Simulation summary

r2SCAN+U+rVV10 predicts that Li6TiI8 (R-3m) has a 3d-projected electron count per Ti site in the occupied bands of 2.7, an occupied Ti 3d band center relative to the valence band maximum of -0.85 eV, a 5p-projected electron count per I site in the occupied bands of 5.6 and an occupied I 5p band center relative to the valence band maximum of -2.70 eV.